HSE predicts that Cs2LiNF6 (space group Fm-3m) (remark: without LO-TO splitting) has a highest-frequency Γ mode without LO–TO splitting of 459 cm-1.